Formula & Symmetry & Theory & Remark & Result & measured \\
\hline
Sr$_{2}$Co$_{12}$P$_{7}$ & P$\bar{6}$, no. 174 & r²SCAN & - & Bader partial charge averaged over Sr sites 1.28 e; Bader partial charge averaged over Co sites 0.17 e; Bader partial charge averaged over P sites -0.66 e & - \\
Sb$_{2}$Te$_{5}$ & C2/m, no. 12 & r2SCAN+rVV10 & - & bulk/shear modulus ratio 1.42; longitudinal wave speed c$_{L}$ 1.95 km/s; transverse wave speed c$_{T}$ 1.18 km/s; Debye-averaged speed of sound 1.30 km/s; Θ$_{D}$ 114 K; minimum lattice thermal conductivity 0.21 W/(m K) & - \\
zinc blende cobalt(II) oxide & - & r2SCAN+U & - & enthalpy of formation -1.23 eV/atom & CoO (Fm-3m): formation enthalpy -237.9 kJ/mol \\
IrCu$_{2}$Zn & P4/mmm, no. 123 & r²SCAN & - & CIE 1976 lightness 81; CIE 1976 a* coordinate 2; b* 5; chroma C* 5 & - \\
ZnNiGeO4 & P4122 & r2SCAN+U & - & electron effective mass for density of states calculations 0.30 m_0; effective conduction band density of states (300 K) 4.1e+18 per cm³; gap to the next-higher conduction band in the same spin channel 1.59 eV; m$_{h}$* 5.9 m_0; hole DOS mass m$_{dh}$ 9.4 m_0; effective density of states in the valence band at 300 K 7.3e+20 per cm³ & - \\
LuNiSi$_{2}$ & Cmcm, no. 63 & r²SCAN & - & K$_{0}$ 138 GPa & - \\
Ti$_{3}$Ir$_{3}$Ge$_{2}$Si & P$\bar{6}$2m, no. 189 & r²SCAN & - & 4p orbital population per Ge atom (occupied states) 3.2; mean energy of the filled germanium 4p states measured from the Fermi level -4.15 eV; 3p orbital population per Si atom (occupied states) 3.0; mean energy of the filled silicon 3p states measured from the Fermi level -4.91 eV & - \\
Li$_{2}$NpPuN$_{4}$ & I$\bar{4}$m2, no. 119 & r²SCAN & - & hole effective mass m$_{h}$* in the (001) plane 0.34 m_0; hole effective mass along c 1.8 m_0 & - \\
KCoRhSe$_{3}$ & P2$_{1}$/m, no. 11 & r²SCAN & - & V/N 23.0 Å³/atom & - \\
BaCdI$_{4}$ & I4$_{1}$/amd, no. 141 & r2SCAN+rVV10 & - & 5p orbital population per Ba atom (occupied states) 6.0; Ba 5p-band center vs. VBM (occupied states) -12.20 eV; 4d orbital population per Cd atom (occupied states) 10; Cd 4d-band center vs. VBM (occupied states) -7.50 eV; 5p orbital population per I atom (occupied states) 5.7; I 5p-band center vs. VBM (occupied states) -0.99 eV & - \\
europium thiosilicate (Eu$_{2}$SiS$_{4}$) & P2$_{1}$/m, no. 11 & r2SCAN shifted to the HSE06 gap & - & calculated onset energy in excess of the band gap E$_{g}$ 0.08 eV; direct absorption onset at α = 10 μm⁻¹ 3.19 eV; linear absorption coefficient (direct transitions, 589 nm) 1.8 per μm; ideal PCE at 0.5 μm absorber thickness (direct transitions only) 20.2 % & - \\
CoNi$_{9}$Pt$_{2}$ & P4/mmm, no. 123 & r²SCAN & - & V/N 11.5 Å³/atom & - \\
Ti$_{4}$ZnGa$_{5}$ & P4/m, no. 83 & r²SCAN & - & optical dielectric constant (real part, 633 nm) 3.9; imaginary relative permittivity (2nk) at 633 nm 20 & - \\
C10H8CuN2O6PV & P-1 & r2SCAN+rVV10 & - & K$_{0}$ 22 GPa & - \\
Zr$_{2}$Cu$_{2}$Sn & P4/mbm, no. 127 & r²SCAN & - & main component V$_{zz}$ of the EFG tensor at Zr -10.2 ×10²¹ V/m²; asymmetry parameter of the electric field gradient at Zr 0.44; abs(C$_{Q}$) for Zr 43.3 MHz; position of the highest-frequency peak in the zirconium NQR spectrum 12.6 MHz; main component V$_{zz}$ of the EFG tensor at Cu 4.34 ×10²¹ V/m²; asymmetry parameter of the electric field gradient at Cu 0.92 & - \\
DyAgSe$_{2}$ & P2$_{1}$2$_{1}$2$_{1}$, no. 19 & r²SCAN & - & mean Ag Bader volume 21.7 Å3; mean Dy Bader volume 16.3 Å3; mean Se Bader volume 30.6 Å3 & - \\
IrCuZn$_{2}$ & P4/mmm, no. 123 & r²SCAN & - & CIE 1976 lightness 74; CIE 1976 a* coordinate 0.00; b* -2; chroma C* 2 & - \\
YNi2GeP & I4mm & r²SCAN & - & enthalpy of formation -0.92 eV/atom & - \\
Hf5TaRu6 & Immm & r²SCAN & - & ρλ along the worst axis 18.9 ×10⁻¹⁶ Ω m² & - \\
C18H18Cl2N2O2 & P-1 & r2SCAN+rVV10 & - & pressure derivative of the band gap -270 meV/GPa; calculated hydrostatic deformation potential of the gap (dE_g/dlnV) 3.34 eV; calculated dE_g^dir/d ln V 1.94 eV; bulk modulus 12.4 GPa & - \\
Ba$_{2}$Ta$_{2}$O$_{7}$ & C2/m, no. 12 & r²SCAN & - & 5p orbital population per Ba atom (occupied states) 6.0; Ba 5p-band center vs. VBM (occupied states) -9.66 eV; 5d orbital population per Ta atom (occupied states) 2.5; Ta 5d-band center vs. VBM (occupied states) -2.46 eV; 2p orbital population per O atom (occupied states) 5.0; O 2p-band center vs. VBM (occupied states) -1.44 eV & - \\
YNi$_{6}$Ga$_{6}$ & Immm, no. 71 & r²SCAN & - & K$_{0}$ 150 GPa & - \\
Y$_{3}$Cu$_{4}$Zn$_{2}$ & Amm2, no. 38 & r²SCAN & - & enthalpy of formation -0.29 eV/atom & - \\
BaSb2Se4 & Cc & r2SCAN+rVV10 & - & 5p orbital population per Ba atom (occupied states) 6.0; Ba 5p-band center vs. VBM (occupied states) -12.82 eV; 5s orbital population per Sb atom (occupied states) 1.9; Sb 5s-band center vs. VBM (occupied states) -8.31 eV; 5p orbital population per Sb atom (occupied states) 2.5; 4p orbital population per Se atom (occupied states) 4.7 & - \\
YAg4In & F-43m & r²SCAN & - & 5p orbital population per In atom (occupied states) 2.8; mean energy of the filled indium 5p states measured from the Fermi level -2.28 eV & - \\
Fe$_{2}$TaIn & Fm$\bar{3}$m, no. 225 & r²SCAN & - & absolute local spin moment on Fe including SOC 2.34 μB & - \\
La$_{6}$PdZn & I4/mmm, no. 139 & r²SCAN & - & enthalpy of formation -0.28 eV/atom & - \\
Ba$_{4}$CuZn$_{2}$Si$_{20}$ & Ama2, no. 40 & r²SCAN & - & mean Ba Bader volume 25.9 Å3; mean Cu Bader volume 17.1 Å3; mean Zn Bader volume 17.5 Å3; mean Si Bader volume 20.3 Å3 & - \\
MnRhTe$_{4}$ & P2/m, no. 10 & r2SCAN+rVV10 & metallic, and in good metals electrons carry most of the heat & bulk/shear modulus ratio 2.39; longitudinal wave speed c$_{L}$ 3.09 km/s; transverse wave speed c$_{T}$ 1.60 km/s; Debye-averaged speed of sound 1.79 km/s; Θ$_{D}$ 182 K; minimum lattice thermal conductivity 0.41 W/(m K) & - \\
CaPd$_{2}$P & Pnma, no. 62 & r²SCAN & - & shortest Pd–P bond length 2.43 Å; shortest Ca–P bond length 2.91 Å & - \\
YCu$_{6}$Ge$_{2}$ & P4/mmm, no. 123 & r²SCAN & - & V/N 14.4 Å³/atom & - \\
Ca8Au2Bi & C2/m & r²SCAN & - & V/N 32.6 Å³/atom & - \\